Simulation summary

compound & system & functional & l = 1 component of the spin population in the atom's PAW sphere [electrons] \\
\hline
baddeleyite-type hafnium dioxide & complex of a Hf vacancy defect and an O vacancy defect, charge -3, spin 1/2, on the O site with 3 Hf at a mean 2.08 Å, about C1 symmetry, nucleus: O with 3 Hf at 2.05 to 2.11 Å, 2.11 Å from the atom with the most spin & HSE06 & 0.008 \\